barium diselenide (BaSe2) (P3_121); r2SCAN+rVV10; net magnetization 0.00 Bohr magnetons per atom
lenaite (silver iron disulfide); r2SCAN meta-GGA; net magnetization 0.00 Bohr magnetons per atom
Li17Mg5Pd7Ge7Te4 (R3m); r2SCAN+rVV10; net magnetization 0.00 Bohr magnetons per atom
In4P2Te3 (Imm2); r2SCAN+rVV10; net magnetization 0.00 Bohr magnetons per atom
Sr2Bi2CuTi3O12 (C2); r2SCAN meta-GGA (remark: the magnetic order is undecided); net magnetization 0.05 Bohr magnetons per atom
TlBaSn2O6 (Fm-3m); r2SCAN+rVV10; net magnetization 0.00 Bohr magnetons per atom
MgBe3Te4 (Pmn2_1); HSEsol; net magnetization 0.00 Bohr magnetons per atom
Ba3Ti3O6(BO3)2 (P31m); r2SCANh; net magnetization 0.00 Bohr magnetons per atom
Ag2HgSnTe4 (I-4); r2SCAN+rVV10; net magnetization 0.00 Bohr magnetons per atom
inverse perovskite barium lithium hydride; r2SCANh; net magnetization 0.00 Bohr magnetons per atom
CuBe22BSe24 (P-42m); HSE06 hybrid DFT; net magnetization 0.00 Bohr magnetons per atom
KTe2 (Imm2); r2SCAN+rVV10; net magnetization 0.00 Bohr magnetons per atom